Computed values

compound; space group; system; theory; remark; isotropic ⁹¹Zr hyperfine coupling a [MHz]
monoclinic ZrO2; P21/c; N on O's site next to Sc on Zr's site, charge +1, spin 1/2, on the O site with 3 Zr at a mean 2.09 Å, about C1 symmetry, nucleus: Zr with 7 O at 2.08 to 2.28 Å, 3.14 Å from the atom with the most spin; r2SCAN on HSE06 geometries; "the isotropic part is numerically unsure by about 3 MHz; the isotropic part lacks core polarization; in a test radical the isotropic part was over 25% off the all-electron value"; -12.9